First-principles data

In₄Ga₄As₆SbP in No. 6 / PBE+D3(BJ) (remark: doubtful: it includes the strain energy of another functional's geometry) / energy of mixing from In2Ga2As3Sb and In2Ga2As3P in the R3m structure: 3.322 meV/atom